First-principles data

Sn2RuSc6 (space group P-62m, No. 189) was studied in DFT-r2SCAN, where its abs. cross section per particle volume (small sphere in water, 400–700 nm) equals 15 μm²/μm³ and its abs. cross section per particle volume (small sphere in water, 700–1350 nm) equals 7.0 μm²/μm³.
Within DFT-r2SCAN, Ti8FeRh3 (space group P4/mmm) is found to have an abs. cross section per particle volume (small sphere in water, 400–700 nm) of 12 μm²/μm³ and an abs. cross section per particle volume (small sphere in water, 700–1350 nm) of 3.9 μm²/μm³.
HfIr6Ga5 (space group Immm) was studied in DFT-r2SCAN, where its abs. cross section per particle volume (small sphere in water, 400–700 nm) equals 14 μm²/μm³ and its abs. cross section per particle volume (small sphere in water, 700–1350 nm) equals 4.8 μm²/μm³.
Within DFT-r2SCAN, Au4In3 (space group I4/mmm) is found to have an abs. cross section per particle volume (small sphere in water, 400–700 nm) of 11 μm²/μm³ and an abs. cross section per particle volume (small sphere in water, 700–1350 nm) of 2.5 μm²/μm³.
PdGa2Al8 (space group C2/m) was studied in DFT-r2SCAN, where its abs. cross section per particle volume (small sphere in water, 400–700 nm) equals 5.0 μm²/μm³ and its abs. cross section per particle volume (small sphere in water, 700–1350 nm) equals 1.3 μm²/μm³.
AlCu3Ca2Si4 (space group P-4m2, No. 115) was studied in DFT-r2SCAN, where its abs. cross section per particle volume (small sphere in water, 400–700 nm) equals 12 μm²/μm³ and its abs. cross section per particle volume (small sphere in water, 700–1350 nm) equals 7.9 μm²/μm³.
Ga6Cu4Sr (space group P-6m2, No. 187) was studied in DFT-r2SCAN, where its abs. cross section per particle volume (small sphere in water, 400–700 nm) equals 11 μm²/μm³ and its abs. cross section per particle volume (small sphere in water, 700–1350 nm) equals 2.8 μm²/μm³.
Within DFT-r2SCAN, Ca3Ga2Ge2 (space group Immm) is found to have an abs. cross section per particle volume (small sphere in water, 400–700 nm) of 10 μm²/μm³ and an abs. cross section per particle volume (small sphere in water, 700–1350 nm) of 5.7 μm²/μm³.
Sn6P2TeSe3 (space group C2/m, No. 12) was studied in r2SCAN+rVV10, where its abs. cross section per particle volume (small sphere in water, 400–700 nm) equals 8.5 μm²/μm³ and its abs. cross section per particle volume (small sphere in water, 700–1350 nm) equals 2.9 μm²/μm³.
LaNiZnSn2 (space group P4/nmm) was studied in DFT-r2SCAN, where its abs. cross section per particle volume (small sphere in water, 400–700 nm) equals 14 μm²/μm³ and its abs. cross section per particle volume (small sphere in water, 700–1350 nm) equals 6.1 μm²/μm³.
AuSb2P (space group Pmm2, No. 25) was studied in DFT-r2SCAN, where its abs. cross section per particle volume (small sphere in water, 400–700 nm) equals 9.0 μm²/μm³ and its abs. cross section per particle volume (small sphere in water, 700–1350 nm) equals 3.4 μm²/μm³.
Within r2SCAN+rVV10, AgGaSe2 (space group Pmn21) is found to have an abs. cross section per particle volume (small sphere in water, 400–700 nm) of 8.2 μm²/μm³ and an abs. cross section per particle volume (small sphere in water, 700–1350 nm) of 2.5 μm²/μm³.
Within DFT-r2SCAN, Ga2In2Ag4Mg3 (space group P-3m1, No. 164) is found to have an abs. cross section per particle volume (small sphere in water, 400–700 nm) of 12 μm²/μm³ and an abs. cross section per particle volume (small sphere in water, 700–1350 nm) of 2.8 μm²/μm³.
W3Nb2 (space group I4/mmm, No. 139) was studied in DFT-r2SCAN, where its abs. cross section per particle volume (small sphere in water, 400–700 nm) equals 11 μm²/μm³ and its abs. cross section per particle volume (small sphere in water, 700–1350 nm) equals 4.3 μm²/μm³.
RhPd3Si2 (space group Pmc21) was studied in DFT-r2SCAN, where its abs. cross section per particle volume (small sphere in water, 400–700 nm) equals 14 μm²/μm³ and its abs. cross section per particle volume (small sphere in water, 700–1350 nm) equals 5.0 μm²/μm³.
LaRhSn3 (space group P2/m) was studied in DFT-r2SCAN, where its abs. cross section per particle volume (small sphere in water, 400–700 nm) equals 14 μm²/μm³ and its abs. cross section per particle volume (small sphere in water, 700–1350 nm) equals 6.8 μm²/μm³.
Within DFT-r2SCAN, Ga2AuMg (space group Cmcm, No. 63) is found to have an abs. cross section per particle volume (small sphere in water, 400–700 nm) of 9.6 μm²/μm³ and an abs. cross section per particle volume (small sphere in water, 700–1350 nm) of 4.2 μm²/μm³.
Rh6Nb5Ti (space group Immm, No. 71) was studied in DFT-r2SCAN, where its abs. cross section per particle volume (small sphere in water, 400–700 nm) equals 10 μm²/μm³ and its abs. cross section per particle volume (small sphere in water, 700–1350 nm) equals 3.1 μm²/μm³.
Pt2LaCaSi2 (space group P-3m1, No. 164) was studied in DFT-r2SCAN, where its abs. cross section per particle volume (small sphere in water, 400–700 nm) equals 26 μm²/μm³ and its abs. cross section per particle volume (small sphere in water, 700–1350 nm) equals 7.0 μm²/μm³.
InSr4Ge3 (space group Pmm2, No. 25) was studied in DFT-r2SCAN, where its abs. cross section per particle volume (small sphere in water, 400–700 nm) equals 12 μm²/μm³ and its abs. cross section per particle volume (small sphere in water, 700–1350 nm) equals 6.2 μm²/μm³.
Within DFT-r2SCAN, AuPt2Y3 (space group Cmmm, No. 65) is found to have an abs. cross section per particle volume (small sphere in water, 400–700 nm) of 28 μm²/μm³ and an abs. cross section per particle volume (small sphere in water, 700–1350 nm) of 8.5 μm²/μm³.
Ca2Fe5B4 (space group Fmmm) was studied in DFT-r2SCAN, where its abs. cross section per particle volume (small sphere in water, 400–700 nm) equals 15 μm²/μm³ and its abs. cross section per particle volume (small sphere in water, 700–1350 nm) equals 5.4 μm²/μm³.
InRuHf2 (space group P4/mmm, No. 123) was studied in DFT-r2SCAN, where its abs. cross section per particle volume (small sphere in water, 400–700 nm) equals 11 μm²/μm³ and its abs. cross section per particle volume (small sphere in water, 700–1350 nm) equals 3.6 μm²/μm³.
InZnTi6 (space group P4/mmm, No. 123) was studied in DFT-r2SCAN, where its abs. cross section per particle volume (small sphere in water, 400–700 nm) equals 16 μm²/μm³ and its abs. cross section per particle volume (small sphere in water, 700–1350 nm) equals 4.5 μm²/μm³.